Simulation summary

Q: What does RPBE give for Al substituting for Co at the Σ9 (221)[1-10] symmetric tilt grain boundary in fluorite CoSi2 (one solute atom per 1.27 nm²) (remark: not checked against measurements)?
A: The segregation energy from a substitutional site in bulk CoSi2 (negative if bound) (most stable site) is -0.74 eV.